Within transition-state theory on HSE06-D3(BJ)//r²SCAN+rVV10, the reaction O-H* + LaCp3 → O-La(C5H5)2* + CpH (LaCp3 = tris(cyclopentadienyl)lanthanum) at a full inhibitor layer of aniline (bound by aniline + OH* → C6H6N* + H2O; 4.2 per nm²) on non-crystalline HfO2 with 6.7 surface OH groups per square nanometer (1.19 nm² supercell, gas pressure 10 Pa) (remark: not checked against measurements; a surface atom is drawn up, over an unknown barrier; an unconfirmed saddle; one patch of a glass that a learned potential made; with estimated vibrations) is found to have a base-10 logarithm of the unimolecular rate constant from the adsorbed state in s⁻¹ at 250 °C of -16.8.